Simulation summary

Within r²SCAN, InLiCa$_{10}$ (P$\bar{1}$) is found to have an average distance from Li to its 8 nearest neighbors of 3.428 Å.